Calculated properties

SevenNet-l3i5 (machine-learned potential) gives Rh8Cu (I4/mmm) an elastic constant C44 of 141.6 GPa, a ν_VRH of 0.326, a vL (polycrystal) of 5.640 km s⁻¹, a vt (polycrystal) of 2.866 km s⁻¹ and a Debye characteristic temperature from elastic data of 396.5 K.

r²SCAN+SOC predicts that a neutral Pt antisite on the Ag site (site 5 of 7) in Ag14PdPt (Amm2, #38) (32-atom supercell, referenced to the pure elements) (remark: doubtful: it includes the strain energy of another functional's geometry) has a formation energy E_f of 0.01 eV.

HSE06+D3 gives a two-dimensional crystal of CoC4N2H8O4 (C2/m, #12) (2-layer stack) a thickness d from the bottommost to the topmost atom of 6.582 Å and a mean spacing of neighbouring layers of 4.147 Å.

HSE06 predicts that ordered Mg0.25Hg0.25Zn0.5Te0.5Se0.5 (P1, #1) has a VRH shear modulus G of 20.12 GPa, an E_VRH of 53.01 GPa, an energy of mixing ΔE_mix (reference states: MgHgZn2Te4 and MgHgZn2Se4, both in space group I-4) of 10.18 meV atom⁻¹, a ν_VRH of 0.318, a vL (polycrystal) of 3.657 km s⁻¹ and a vt (polycrystal) of 1.891 km s⁻¹.

r²SCAN gives Bi substituting for Si in TiSi2 (P3212) (1 in 18) an energy of substitution of 2.11 eV.

PBEsol predicts that the In2CuSb2(001) surface (P21/c, #14) (5.6 Å slab) (remark: doubtful) has a N(E) within ~0.2 eV of EF of 0.278 states/eV per atom.

v2-sregTM predicts that Bi at the Se position (next to 3 As) in Sn2As2Se5 (P-3m1, #164) (1/20 substitution) has a calculated energy gap between occupied and unoccupied states of 0.000 eV.

mBEEF gives a two-dimensional crystal of MoNbSe4 (C2/m, #12) (2-layer stack) a N(E) within ~0.2 eV of EF of 0.523 states/eV per atom.

r²SCAN gives a neutral N interstitial in RuNiCaGe2 (I-4m2, #119) (25-atom supercell, referenced to the pure elements) a formation energy E_f of 0.54 eV.

PBEsol gives Ga substituting for Sn in Mo6SnSe8 (R-3) (1 in 4) an energy of substitution of 0.28 eV.

r²SCAN+D4 predicts that the Cu8Ag(10-11) surface (R-3, #148) (7.6 Å slab) has a WF of 4.37 eV.

r²SCAN+D4 gives a two-dimensional crystal of silver(I) tricyanomethanide (Ima2, #46) (1L) an energy of cleavage of 0.28 J m⁻².

PBEsol predicts that a neutral F interstitial in Ti3WO8 (Pmm2, #25) (supercell of 24 atoms) has a N(E) within ~0.4 eV of EF of 0.426 states/eV per atom, a spin polarization near EF of 18.17 %, a total spin moment per cell of 1.658 μB and a largest local magnetic moment (spin contribution) of 0.244 μB.

r²SCAN predicts that Hg at the In position (2-fold site) in In3Ir (P42/mnm, #136) (1/24 substitution) has an energy of substitution of 0.00 eV.

WC gives β1-trinickel silicide a N(E) within ~0.4 eV of EF of 0.625 states/eV per atom.

r²SCAN predicts that In3NiRh2Y3 (P31m, #157) has an a-axis lattice constant of 7.499 Å and a c lattice constant of 3.810 Å.

r²SCAN predicts that the FeHfGe(100) surface (I4/mmm, #139) (7.5 Å slab) has a net magnetization of 0.60 μB per atom.

r²SCAN0 gives ordered Ga0.5In0.5Sb0.5As0.5 (P1, #1) a calculated electronic band gap of 0.93 eV.

PBEsol predicts that the (110) surface of Nb4Ru5Zn (P4/mmm) (6.7 Å film) has an E_surf of 2.29 J m⁻².

vdW-DF-cx predicts that the NiIrCr(010) surface (P21/m, #11) (8.3 Å slab) has a N(E) within ~0.2 eV of EF of 1.009 states/eV per atom.

PBEsol predicts that the AlCr2B2(100) surface (Cmmm, #65) (7.3 Å slab) has an E_surf of 3.66 J m⁻².

r²SCAN predicts that a neutral Ti antisite on the Hf site in ordered Hf0.5Ti0.5Al2 (F-43m, #216) (48-atom supercell, referenced to the pure elements) has a formation energy E_f of 0.37 eV.

PBEsol predicts that Si at the Sn position in ordered MgSn0.5Ge0.5N2 (Pmn21, #31) (1/4 substitution) has a calculated largest Eg near the Fermi energy of 1.623 eV and a calculated energy gap between occupied and unoccupied states of 1.623 eV.

HISS+SOC predicts that a neutral vacancy on the Co sublattice in AlGa4Co (I4/mcm, #140) (supercell of 24 atoms) has a N(E) within ~0.4 eV of EF of 0.277 states/eV per atom.